Calculations on VBAsO (P4/nmm) with MS2 (remark: doubtful: it includes the strain energy of another functional's geometry) yield an E$_{f}$ of -0.52 eV atom⁻¹. With DFT (r2SCAN), we obtain for Cu4Pd3Sn3 (P3m1) an E$_{f}$ of 0.01 eV atom⁻¹. With DFT (PBEsol), we obtain for ordered InSn$_{0.5}$Ge$_{0.5}$Te$_{2}$ (P$\bar{1}$) (atomic ordering with P$\bar{1}$ symmetry) an E$_{f}$ of -0.22 eV atom⁻¹. With DFT (PBEsol), we obtain for SrInAlS$_{4}$ (P4/nbm) an E$_{f}$ of -1.29 eV atom⁻¹. Calculations on InB$_{2}$ (P6/mmm) with RPA@r2SCAN yield an E$_{f}$ of 0.48 eV atom⁻¹. Calculations on Tl$_{2}$SnBr$_{6}$ (Fm$\bar{3}$m) with SevenNet-l3i5 (machine-learned potential) yield an E$_{f}$ of -0.87 eV atom⁻¹. With TM, we obtain for V$_{2}$In (Cmcm) (remark: doubtful: the cell isn't fully relaxed) an E$_{f}$ of 0.08 eV atom⁻¹. Calculations on Mg$_{4}$LaGe$_{3}$ (P4/mmm) with MS1 yield an E$_{f}$ of -0.43 eV atom⁻¹. With hybrid DFT (HSE06), we obtain for TiRhCoGa (I$\bar{4}$m2) (remark: doubtful: it includes the strain energy of another functional's geometry) an E$_{f}$ of -0.89 eV atom⁻¹. Experiment gives InN (wurtzite, P63mc) a formation enthalpy of -4.6 kcal/mol (298 K). Calculations on B1 InN with PET-OMat-S (machine-learned potential) yield an E$_{f}$ of 0.25 eV atom⁻¹. Calculations on Sc3FeS6 (R-3) with DFT (r2SCAN) yield an E$_{f}$ of -1.70 eV atom⁻¹. Calculations on SnSi$_{8}$C (R3m) with optB86b-vdW (remark: doubtful: it includes the strain energy of another functional's geometry) yield an E$_{f}$ of 0.28 eV atom⁻¹. Calculations on Ca$_{3}$Mn$_{2}$CoRu$_{3}$As$_{6}$ (F222) with DFT (PBEsol) yield an E$_{f}$ of -0.59 eV atom⁻¹. Calculations on Fe3Pt2Ni (P3m1) with hybrid DFT (HSE06) yield an E$_{f}$ of -0.18 eV atom⁻¹. Calculations on ordered Mg$_{0.5}$Zn$_{0.5}$LaIn (Immm) with r2SCAN+SOC yield an E$_{f}$ of -0.44 eV atom⁻¹. With vdW-DF2, we obtain for Mg$_{2}$GaSbN$_{4}$ (Pmn2$_{1}$) (remark: doubtful: it includes the strain energy of another functional's geometry) an E$_{f}$ of -0.51 eV atom⁻¹. With vdW-DF-C09, we obtain for Ti6CdSn (Pmm2) (remark: doubtful: it includes the strain energy of another functional's geometry) an E$_{f}$ of -0.16 eV atom⁻¹. Calculations on MgHg$_{2}$S$_{3}$ (Cc) with DFT-LDA (remark: doubtful: it includes the strain energy of another functional's geometry) yield an E$_{f}$ of -0.68 eV atom⁻¹. Calculations on HfSn$_{3}$S$_{7}$Te (P3m1) with SOGGA (remark: doubtful: it includes the strain energy of another functional's geometry) yield an E$_{f}$ of -0.66 eV atom⁻¹. With DFT (PBEsol), we obtain for Mn$_{2}$PbAl (P4/mmm) (remark: doubtful: the cells may differ in a second way, such as a distortion that only some of them made, so their differences needn't come from the stated change) an E$_{f}$ of 0.30 eV atom⁻¹. With PET-OMat-S (machine-learned potential), we obtain for HfTi$_{2}$Pt$_{4}$Sb$_{4}$ (Aem2) an E$_{f}$ of -0.75 eV atom⁻¹. With AM05, we obtain for Hf3MoC3N (Amm2) (remark: doubtful: it includes the strain energy of another functional's geometry) an E$_{f}$ of -1.04 eV atom⁻¹. With DFT-LDA, we obtain for Au3LiNaKP2 (R3m) (remark: doubtful: it includes the strain energy of another functional's geometry) an E$_{f}$ of -0.41 eV atom⁻¹. Calculations on Pb$_{4}$CdSe$_{2}$Te$_{3}$ (I4mm) with r2SCAN+rVV10 yield an E$_{f}$ of -0.52 eV atom⁻¹. With N12, we obtain for Cu2SnSiP4 (Ama2) (remark: doubtful: it includes the strain energy of another functional's geometry) an E$_{f}$ of -0.03 eV atom⁻¹. Calculations on Rb2Li4UO6 (P-3m1) with DFT (r2SCAN) yield an E$_{f}$ of -2.30 eV atom⁻¹. With PET-OMat-S (machine-learned potential), we obtain for ordered CdS$_{0.25}$Se$_{0.75}$ (Amm2) an E$_{f}$ of -0.63 eV atom⁻¹. With SOGGA, we obtain for VNiSi (P$\bar{6}$2m) (remark: not the ground state) an E$_{f}$ of -0.66 eV atom⁻¹. Calculations on BaLi$_{4}$Bi$_{2}$ (R$\bar{3}$m) with PET-OMat-S (machine-learned potential) yield an E$_{f}$ of -0.67 eV atom⁻¹. Calculations on C$_{6}$H$_{6}$GaIO$_{2}$ (P$\bar{1}$) with DFT (r2SCAN) (remark: doubtful: it includes the strain energy of another functional's geometry) yield an E$_{f}$ of -0.34 eV atom⁻¹. Calculations on ordered NbCo$_{2}$Al$_{0.5}$Ga$_{0.5}$ (I$\bar{4}$m2) with PET-OMat-S (machine-learned potential) yield an E$_{f}$ of -0.25 eV atom⁻¹. Calculations on Ru3Pt (Imm2) with DFT (r2SCAN) yield an E$_{f}$ of 0.06 eV atom⁻¹.